| Formula | Symmetry | System | Method | Remark | Substitution energy E_sub [eV] |
|---|---|---|---|---|---|
| Ba3HfTi2O9 | Cmm2 | F substituting for O (next to 2 Hf), 1 in 18 | r2SCAN+D3(BJ)-ATM | doubtful: it includes the strain energy of another functional's geometry | 0.45 |